Simulation summary

crystal & symmetry & case & method & remark & result \\
\hline
Ti$_{5}$MoCu$_{2}$ & I4/mmm & - & r2SCAN+SOC & doubtful: it includes the strain energy of another functional's geometry & energy of formation -0.06 eV per atom \\
Ta$_{3}$Mo$_{4}$ & I4/mmm & (101) facet, 9.5 Å thick & GGA-PBEsol & - & density of states within about 0.2 eV of the Fermi level 1.085 states/eV per atom \\
Hf$_{2}$Se$_{3}$ & R-3 & - & LDA & - & theoretical band gap 0.00 eV \\
LaInAl & P-6m2 & neutral antisite Al on the In sublattice ($\mathrm{Al_{In}}$), supercell of 36 atoms & r²SCAN & - & density of states within about 0.4 eV of the Fermi level 0.493 states/eV per atom \\
CaF$_{2}$ & Fm-3m & (311) facet, 9.8 Å thick & r2SCAN+rVV10 & - & electron affinity 1.17 eV \\
Cs2Au2SnS4 & C2/c & Ga substituting for Sn, 1 in 4 & LDA & - & net spin moment of the cell 1 μB \\
Ga2SiSe & I-42d & - & AM05 & doubtful: it includes the strain energy of another functional's geometry & energy of formation -0.23 eV per atom \\
Ti$_{2}$Ta$_{2}$Nb$_{2}$C$_{3}$ & C2/m & (001) facet, 7.2 Å thick & GGA-PBEsol & - & surface energy 2.67 J/m² \\
Y$_{2}$ScInN$_{4}$ & R3m & substitutional Ti on the In site ($\mathrm{Ti_{In}}$), 1 in every 4 substituted & r²SCAN & - & substitution energy -2.97 eV \\
MgRu2Al3 & P4/mmm & - & optB88-vdW & doubtful & density of states within about 0.4 eV of the Fermi level 0.274 states/eV per atom \\
CaNbBi$_{2}$O$_{8}$ & Cmmm & (010) facet, 3.6 Å thick & GGA-PBEsol & - & surface energy 1.09 J/m² \\
Hg$_{3}$STe$_{2}$ & Cmc2$_{1}$ & (010) facet, 7.7 Å thick & TASK & - & ionization potential 5.25 eV \\
Hf$_{2}$B$_{3}$ & Cmcm & - & r²SCAN & - & energy of formation -0.95 eV per atom \\
Ag$_{2}$Cu & P3m1 & - & vdW-DF2 & - & density of states within about 0.4 eV of the Fermi level 0.260 states/eV per atom \\
CsInVCl$_{6}$ & P312 & neutral Cl vacancy ($\mathrm{Vac_{Cl}}$), 27-site supercell, all Δμ = 0 relative to the elemental phases & SevenNet-0 (machine-learned potential) & not the ground state & defect formation energy 2.15 eV \\
AuBi & - & (001) film, about 12 Å thick, with Ag for the outermost Au & optB88-vdW & - & theoretical band gap 0.00 eV \\
Sn$_{3}$Ge$_{4}$Si$_{5}$ & Cm & - & HSE & - & density of states within about 0.4 eV of the Fermi level 0.038 states/eV per atom \\
RbKSe5 & Cm & (010) surface, 8.4 Å film & GGA-PBEsol & - & electron affinity 3.40 eV \\
AgAuLiPO$_{4}$ & I-4 & - & r²SCAN & - & density 6.860 g/cm³; mean distance to the nearest neighbour 1.808 Å; lattice constant a 4.916 Å; lattice constant c 8.149 Å; mean distance from Ag to its 4 nearest neighbours 2.435 Å; mean distance from Au to its 4 nearest neighbours 2.384 Å \\
SiSe$_{2}$ & P2$_{1}$/c & substitutional Te on the Se site ($\mathrm{Te_{Se}}$) (site 3 of 4), 1 in every 32 substituted & LDA & doubtful: it includes the strain energy of another functional's geometry & substitution energy 0.69 eV \\
Ga$_{3}$N$_{2}$P & P3m1 & (11-20) facet, 10.2 Å thick & HSE12 & - & theoretical smallest direct gap 1.258 eV \\
CuBC$_{4}$N$_{4}$ & P-43m & substitutional As on the B site ($\mathrm{As_{B}}$), 1 in every 4 substituted & HSE & - & substitution energy 4.34 eV \\
FePt$_{8}$ & I4/mmm & (100) facet, 8.3 Å thick & HSE & - & theoretical band gap 0.00 eV \\
HfRhNi$_{4}$ & F-43m & substitutional Pt on the Rh site ($\mathrm{Pt_{Rh}}$), 1 in every 4 substituted & GGA-PBEsol & - & density of states within about 0.4 eV of the Fermi level 1.310 states/eV per atom \\